Simulation summary

When α-cristobalite silicon dioxide ((001) biaxial strain, ε = +1.2%) is calculated with DFT-PBE, the lattice parameter a is 5.153 Å, the unit cell dimension c is 7.136 Å, the crystal density is 2.107 g/cm^3, the mean nearest-neighbour (NN) spacing is 1.625 Å, the shortest Si–neighbor distance in the first coordination shell is 1.625 Å and the d<sub>max</sub> from Si to its first coordination shell is 1.625 Å. In the lab, unstrained SiO2 (cristobalite, P41212) shows a density of 2.26 g/cm³ (X-ray density, phase in fly ash sintered at 1200 C, X-ray diffraction). In the lab, unstrained SiO2 (α-cristobalite, P41212) shows a = 4.969, c = 6.925 Å. When MgHg2N2 (P-3m1) is calculated with PET-OMAD-S (machine-learned potential), the G<sub>H</sub> is 42.09 GPa, the Hill-averaged Young's modulus is 112.2 GPa, the stiffness matrix element C11 is 156.4 GPa, the stiffness matrix element C12 is 84.08 GPa, the stiffness matrix element C13 is 87.09 GPa and the stiffness matrix element C33 is 183.9 GPa.